Simulation summary

Compound & System & Functional & Remark & Shortest N–Ga bond length [Å] & Longest N–Ga bond length [Å] & Nitrogen–carbon bond distance to the adsorbate [Å] \\
\hline
pristine GaN(10-10) & surface N atom (bonded to 3 Ga, and to C of the adsorbate; level with the adsorbate-free surface's top heavy atom) beside intact adsorbed acetic acid, coverage 1.01 × 10¹⁴ cm⁻² & r²SCAN+rVV10 & at best metastable, as a reacted form is lower & 1.91 & 1.98 & 1.54 \\